Computed values

With vdW-DF-cx, we obtain for Ta₂TiS₆ [P3̄1m] a volume per atom of 18.7 Å³ per atom.
Calculations on Pt₂PdS₆ [P3m1] with r²SCAN+rVV10 yield a volume per atom of 19.0 Å³ per atom.